Computed values

compound  symmetry  system  method  remark  result
cubic zinc telluride (ZnTe)  F-43m, No. 216  point defect Se<sub>Te</sub>, at the chemical-potential limit giving the lowest formation energy, Δμ(Se) = -0.59 eV, Δμ(Te) = 0 eV (elemental references)  r2SCAN+rVV10 with HSE06 band edges  the defect may not keep this charge in a larger cell; not checked against measurements  formation energy at the VBM for charge state -1 3.13 eV
gaseous Pd(OH)(dmap)  -  name: (1-dimethylamino-2-propoxo)(hydroxo)palladium  PBE0-D3(BJ)//ωB97X-D3(BJ)  not checked against measurements; the ion is at best metastable  adiabatic ionisation energy 7.28 eV
baddeleyite-type hafnia  -  (v<sub>O</sub>–Ca<sub>Hf</sub>) defect complex, ground-state structure at each charge state q  HSE06  not checked against measurements  algebraically smallest eigenvalue of P<sub>ij</sub>, the elastic dipole tensor, in the -2 charge state with E<sub>F</sub> at the valence-band edge (positive if the crystal expands) 2.5 eV; second-largest principal value of the elastic dipole tensor P<sub>ij</sub> at q = -2 with the Fermi level at the valence band edge (positive sign for expansion) 6.4 eV; most positive principal value of the elastic dipole tensor for charge state -2, Fermi level pinned at the VBM (positive for an expansive defect) 15.6 eV
β-Si<sub>3</sub>N<sub>4</sub>(0001) with NH<sub>2</sub> at 6.0 × 10¹⁴ cm⁻² and NH at 6.0 × 10¹⁴ cm⁻²  -  reaction N-H* + B(NMe2)3 → N-B(NMe2)2* + HNMe2 (first ligand exchange), lateral cell size 1.50 nm²  rev-vdW-DF2//r2SCAN+rVV10  r2SCAN+rVV10 missed its lab check on barriers  transition-state energy above the adsorbed reactants 2.10 eV; energy of the activated complex with the isolated reactants taken as zero 1.40 eV; reverse energy barrier from the product state before desorption 1.69 eV; maximum rise in energy from any state to a later one on the full reaction and desorption profile 2.10 eV
isolated Zr adatom on clean Ta-terminated θ-TaN(0001)  -  -  transition-state theory on r2SCAN+rVV10 with rev-vdW-DF2's prefactor  this method missed its lab check on barriers; the program warned about an electronic state; the slab's magnetism may be an artefact  single-path hopping rate in the most favourable direction at 25 °C 3.4e+08 s⁻¹; single-path hopping rate in the most favourable direction at 100 °C 2e+09 s⁻¹; single-path hopping rate in the most favourable direction at 250 °C 1.4e+10 s⁻¹; single-path hopping rate in the most favourable direction at 400 °C 4.3e+10 s⁻¹
an SnS-type monolayer of SnSiSe2 (Si and Se above, Sn and Se below)  -  relaxed from a polar start  LDA  not checked against measurements; another form is lower than the polar one  lattice constant along the armchair (AC) axis 4.246 angstrom; lattice parameter in the zigzag direction 3.951 angstrom; thickness between the outermost atomic planes 2.65 angstrom; in-plane polar displacement of the cations along the armchair (AC) direction 0.320 angstrom; 2D in-plane polarisation 323 pC/m; V(top vacuum) − V(bottom vacuum) -0.738 V
cyclo[CCCHCH<sub>2</sub>CHCCHCH](ads) → CCHCH<sub>2</sub>CHCCHCHC(ads) on Pt(111)  -  -  harmonic transition-state theory on rev-vdW-DF2  this method missed its lab check on barriers  log10(k<sub>f</sub>/s⁻¹) at 200 °C 2.8; log10(k<sub>f</sub>/s⁻¹) at 300 °C 4.7; log10(k<sub>f</sub>/s⁻¹) at 400 °C 6.0; base-10 logarithm of the reverse reaction rate constant in s⁻¹ at 300 °C -1.7
polar o-phase HfO<sub>2</sub> (Pca2_1) doped with Mg on 3.12% of cation sites, with 1.56% of the O sites vacant for charge compensation and a further 1.56% vacant uncompensated  -  fully relaxed, single Hf<sub>31</sub>MgO<sub>62</sub> SQS  r2SCAN  not checked against measurements  average clamped static dielectric constant 21.5; orientationally averaged ε<sub>∞</sub> 4.79; static dielectric constant for E ∥ a (long axis), clamped cell 18.9; static relative permittivity ε<sub>r</sub> along the b axis at constant strain 23.0; static dielectric constant along the polar c axis at fixed strain 22.5
GaN(10-10) whose top Ga and N atoms carry one OH and one H respectively, after F has displaced 4.1 OH per nm²  -  A = 0.99 nm² per surface cell  HSE06//r2SCAN+rVV10  -  valence band maximum of the slab's upper half relative to vacuum -8.14 eV; vacuum-referenced CBM projected on the upper half of the slab -4.31 eV
Sb substituting for Si at the coincidence interface of B20 CoSi(001) with N-terminated TiN(111)  -  one solute atom per 1.15 nm², with TiN strained 1.5% and -2.4% to fit a 6:15 surface-cell match at 0° rotation  r2SCAN  this method missed its lab check; an idealized interface, with no sites tried inside the TiN; r2SCAN probably overstates its magnetism; may not be fully relaxed; the host has moments that may be an artifact; the interface was relaxed in a higher electronic state  ΔW<sub>sep</sub> per solute atom (Rice-Wang), solute on the TiN fracture surface, negative for embrittlement -0.52 eV; change in interfacial work of separation ΔW<sub>sep</sub> per area, solute on the TiN side after fracture -0.07 J/m²
bare rutile SnO2(110)  -  ordered monolayer of the carboxylic acid C8H8O2 (R-COOH → RCOO* + H*, R = benzyl, H* on a surface anion)  r2SCAN+rVV10 on rev-vdW-DF2 geometries  this kind of calculation missed its lab check; sensitive to the slab's thickness; at one density or more, not every molecule is bonded to the surface; at one density or more, protons moved, so the layer isn't quite the equation's product  molecular areal density of lowest energy per molecule (candidates 2.33, 3.11 and 4.66) 2.33 molecules/nm²
F-doped (21-31) twin boundary in hcp Ru  -  substitutional at Ru site, 3.21 solute atoms/nm²  PBEsol + Landauer transport  the same calculation in r2SCAN missed its lab check on pure metals' clean boundaries; the solute changed the boundary's structure; may not be converged  solute contribution to the specific grain boundary resistance 0.125 fΩ m²; ASR (area-specific resistance) 0.892 fΩ m²; mean electron reflection probability 57.3 %; area-normalized Landauer conductance 0.6428 ×10¹⁵ S/m²
orthorhombic zirconium disilicide (ZrSi<sub>2</sub>)  Cmcm, No. 63  solute Pd atoms, Δμ<sub>i</sub> ≤ 0 and vacancy E<sub>f</sub> ≥ 0 as the only bounds on the rich limits, no limits from other compounds  RPBE on r2SCAN geometries  the same calculation in r2SCAN missed its lab check  activation energy for Zr-vacancy-mediated diffusion at equilibrium under Zr-rich conditions, referenced to the most stable site 10.06 eV; equilibrium activation energy Q for diffusion via Si vacancies in the Zr-rich limit, measured from its lowest-energy site 1.49 eV; equilibrium activation energy Q for diffusion via Zr vacancies in the Si-rich limit, measured from its lowest-energy site 5.91 eV; activation energy for Si-vacancy-mediated diffusion at equilibrium under Si-rich conditions, referenced to the most stable site 2.31 eV
a-SiO<sub>2</sub> surface at a coverage of 4.1 OH/nm²  -  band of the antisymmetric C-H stretch of CH3 bonded to C (2 modes per cell) at the reacting site after the step O-H* + O-Si(nPr)Cl2* → (O)2Si(nPr)Cl* + HCl (earlier: Si(nPr)Cl3 binds at O-H and loses Cl as HCl), A<sub>cell</sub> = 1.5 nm²  r2SCAN+rVV10  not checked against measurements; one small patch, and a learned potential made the glass; the product may have lower forms  IR band intensity per simulation cell (electric field along the surface normal) 4.0 km/mol
protonolysis reaction WBr5 + (CH3)2NNH2 → W(CH3N(CH3)NH)Br4 + HBr in the gas phase  -  -  PW6B95-D3(BJ)//ωB97X-D3(BJ)  the same calculation in ωB97M-V missed its lab check on activation energies; strong spin-orbit coupling is left out  ΔH‡(298 K) relative to separated reactants on the doublet surface -28.5 kJ mol⁻¹
(001)-oriented monoclinic HfO<sub>2</sub> on amorphous SiO<sub>2</sub>  -  Si atom (bonded to 4 O at 1.59 to 1.81 Å; 3.5 Å from the defect's centre; 1.8 Å into the amorphous SiO2 from the interface) at an O vacancy with added 2 H (charge +4; 0.5 Å into the amorphous SiO2 from the interface) in a stack  PBEsol ΔSCF on HSE06 geometries  atoms' shifts narrowly missed their lab check; one small model of the interface; atoms move off their sites; the passivant doesn't stay bonded at the defect; the frozen core made Si's shifts 12% too large in test molecules  Si 2p binding energy shift with respect to the same atom without the defect 1.69 eV; Si 2p ΔBE, initial-state part (with defect minus without, same atom) 1.71 eV; final-state contribution to the Si 2p core-level shift relative to the same atom without the defect -0.02 eV
excess Zn atom in non-crystalline La<sub>2</sub>O<sub>3</sub>  -  defect charge +1, E<sub>F</sub> at mid-gap, mean over cells (lowest-energy site in each)  r2SCAN+rVV10 on r2SCAN geometries  not checked against measurements; a learned potential made the glass; charge or spin leaves the guest in some cells; the glass settled further in some cells  insertion energy relative to bulk Zn 0.40 eV; solution energy relative to an isolated Zn atom -1.29 eV
MgZnO2 (Pmc21) with Si on 12.5% of the Zn sites (2.6×10²¹ cm⁻³)  -  ordered alloy, periodic array of neutral dopants, at the undoped r2SCAN lattice, site symmetry m, no spin-orbit coupling  LAK on r2SCAN geometries  not checked against measurements; the host is distorted throughout the cell; the valence band edge is ill-defined  computed average position of the impurity-derived gap band with respect to the valence band top 2.32 eV; computed in-gap impurity band minimum (energy above the VBM) 1.73 eV; computed highest energy of the in-gap dopant band relative to the VB edge 2.50 eV; occupancy of the in-gap impurity band 100 %; percentage silicon character of the dopant-induced band in the gap 2 %; weight on the first coordination shell of Si of the impurity band (IB) within the bandgap 2 %
first transition structure for scission of the Sc-N bond of Sc(OH)<sub>2</sub>(H<sub>2</sub>O)-NHSc(OH)<sub>2</sub>(H<sub>2</sub>O), a molecular model of ScN, by the F⁻ ion in water  -  3 further explicit waters, etchant at 1 mol/L, a path on which the metal first binds the new group; at this point: Sc-F forms  ωB97M-V/SMD//B3LYP-D4  -  WBI of the forming Sc–F bond 0.14
the reaction NiCl* + H* → Ni* + HCl* on Al-terminated Ni2Al3(10-11)  -  -  r2SCAN+rVV10//rev-vdW-DF2  this method puts whole depositions too far uphill  ΔE<sub>rxn</sub> (species adsorbed separately) 2.66 eV
chlorinated α-Al2O3(0001), with 5.1 terminal Cl and 5.1 bridging OH per nm²  -  band of the bend of OH bonded to three Al (mixed with the antisymmetric Al-O stretch of OH bonded to three Al; the lower in wavenumber of 2 such; 7 modes per cell), A<sub>cell</sub> = 1.4 nm²  r2SCAN+rVV10  not checked against measurements; less sure, as it couples to atoms that were held  IR band intensity per simulation cell (electric field along the surface normal) 190 km/mol
the reaction H2* + Cl* → HCl* + H* on Al/Rh-terminated RhAl(110) precovered with 6.9 Cl per nm²  -  1.01 nm² cell  harmonic transition-state theory on RPBE//rev-vdW-DF2  -  log10(k<sub>f</sub>/s⁻¹) at 200 °C, per site at unit coverages 2.9; log10(k<sub>f</sub>/s⁻¹) at 300 °C, per site at unit coverages 4.6; log10(k<sub>f</sub>/s⁻¹) at 400 °C, per site at unit coverages 5.9
one sulfur atom introduced into the amorphous Ti<sub>37</sub>Al<sub>27</sub>C<sub>36</sub> structure  -  in one cell, at the highest saddle of the easiest endless path, with nearby atoms Al 2.39, Al 2.41, Ti 2.45, Ti 2.45, Ti 2.55, Al 2.74 Å away, without zero-point energy  RPBE on rescaled r2SCAN geometries  not checked against measurements; a most stable site has a host atom moved to another place, and a lower one may have been missed; for H in metallic glasses such barriers are mostly above the measured ones; a learned potential made the glass  E<sub>a</sub> for diffusion 1.53 eV
uncovered (111) face of aluminum  -  C atom (bonded to H and 2 C) of intact adsorbed hexafluoroacetylacetone (enol), θ = 0.91 nm⁻²  r2SCAN ΔSCF on r2SCAN+rVV10 geometries  its lab check passed, but had no case like this  C 1s binding energy (referenced to the Fermi level, calibrated to one measured line) 284.55 eV
zinc-blende gallium arsenide  -  point defect Co<sub>Ga</sub>, charge -1, spin 3/2, about Td symmetry, nucleus: As with 1 Co at 2.42 Å and 3 Ga at 2.43 Å, 2.42 Å from the atom with the most spin, mean of 4 alike  r2SCAN on HSE06 geometries  the isotropic part lacks core polarization; in a test radical the isotropic part was over 25% off the all-electron value  ⁷⁵As isotropic hyperfine coupling constant a<sub>iso</sub> 49.2 MHz; ⁷⁵As dipolar hyperfine coupling A<sub>dip</sub> (A∥ = A<sub>iso</sub> + 2A_dip) 4.12 MHz
Ga dangling bond (two As and one O neighbours) near the interface of Al<sub>2</sub>O<sub>3</sub> on Ga-terminated GaAs(001)  -  0.8 Å into the GaAs from interface 1, the upper cation-terminated (001) face of GaAs against Al2O3, total charge 0, reaction: among the atoms of Ga-H + H′2, a step that breaks Al-H and H-H and forms Ga-H and H-H  HISS  one path at one site in one model; not checked against measurements  relative energy of the final state (zero = neutral passivated site alone + H<sub>2</sub> gas) 0.64 eV
silicon nitride wet-etch step in which two HF molecules cleave the Si-N bond of the model cluster Si(NHSiH<sub>3</sub>)<sub>2</sub>(NH<sub>2</sub>)-NH<sub>2</sub> in water  -  reactants plus 3 explicit H2O, preformed etchant complex conc. 1 M, associative mechanism  PBE0-D3(BJ)/SMD//B3LYP-D4  this method missed its lab check; the change with temperature is unreliable; ωB97M-V's Si-N barriers are far below those from measured etch rates  decadic logarithm of the Eyring–Polanyi rate per bond in s⁻¹ at 80 °C with the pre-formed etchant complex at 1 mol dm⁻³ 7.5
HfO<sub>2</sub> (polar orthorhombic Pca2₁) doped with Na on 6.25% of the cation sublattice and charge-balanced by vacancies on 4.69% of O sites  -  fully relaxed, single Hf<sub>30</sub>Na<sub>2</sub>O<sub>61</sub> SQS  PBEsol  not checked against measurements  orientationally averaged ε<sub>∞</sub> 4.92
Ag at the coincidence interface of Mo(110) with Ti(0001)  -  one solute atom per 1.05 nm², matched at 15:14 surface cells, rotated by 0.4°, Ti strained by 1.4% and -0.6%  r2SCAN  this method missed its lab check; an idealized interface, with no sites tried inside the Ti; the partner has distorted; a lower, rearranged form isn't counted; the host has moments that may be an artifact  Δ(2γ_int) per solute atom in the Rice-Wang model, solute on the Ti fracture surface (negative = embrittling) -1.28 eV; change in work of separation per unit area (solute on the Ti fracture surface) -0.19 J/m²
Si–O bond cleavage in Si(OH)<sub>2</sub>F-OSiH<sub>3</sub> (SiO<sub>2</sub> cluster model) by two HF molecules in aqueous solution  -  3 further explicit H2O molecules, [etchant] 1 M, preassociated, second alternative path, associative pathway  r2SCAN-D4/SMD//B3LYP-D4  this method missed its lab check  effective activation Gibbs energy at 25 °C (maximum rise above the lowest preceding minimum, reactants included) 43.3 kJ mol⁻¹
*SiH(CH<sub>3</sub>)<sub>3</sub> → *Si(CH<sub>3</sub>)<sub>3</sub> + *H on Ir(111) predosed with silicon to 7.8 atoms nm⁻²  -  lateral cell area: 1.03 nm²  optB88-vdW//rev-vdW-DF2  the same calculation in rev-vdW-DF2 missed its lab check on clean surfaces' barriers  reaction barrier measured from the adsorbed reactant 0.37 eV; transition-state energy referenced to the vapor-phase reactant -0.13 eV
amorphous InGaZnO4 with 6.9 OH per nm²  -  band of the umbrella of CH3 bonded to C (mixed with the wag of CH2 bonded to C and O; 3 modes per cell) at the reacting site after the step O-H* + Si(OEt)4 → O-Si(OEt)3* + EtOH, 1.2 nm² cell  r2SCAN+rVV10  not checked against measurements; one small patch, and a learned potential made the glass; the product may have lower forms  IR band intensity per simulation cell (electric field along the surface normal) 1.4 km/mol